Task: estimate the r2SCAN result for the trigonal BaZr5P6 (0001) surface (space group P-3m1, No. 164) (different surface termination).
Answer: surface formation energy 1.41 J m⁻²